r²SCAN ΔSCF on r²SCAN+rVV10 geometries gives an N atom (bonded to 2 C and Si, and to In of the surface) of intact adsorbed SiMe3(NMe2) on bare, unpassivated (110) InP (coverage 0.68 per nm²) (remark: its lab check passed, but had no case like this) a binding energy E<sub>b</sub> of the nitrogen 1s level with respect to the vacuum level of the surface without adsorbates (calibrated to one measured line) of 404.17 eV.

RPBE ΔSCF on r²SCAN+rVV10 geometries predicts that a surface N atom (bonded to H and 3 Ti, and to In of the adsorbate; 0.1 Å above the adsorbate-free surface's top heavy atom) beside the adsorbed product of the step N-H* + InMe3 → N-InMe2* + CH4 on (111) surface of TiN with a full NH overlayer where the next nitrogen layer would lie (coverage 1.08 per nm²) (remark: its lab check passed, but had no case like this; an idealized termination; the product may have lower forms) has a N 1s core-level binding energy relative to E<sub>F</sub> (calibrated against one experimental peak) of 396.99 eV and a N 1s core-level shift with respect to the substrate line of -0.22 eV.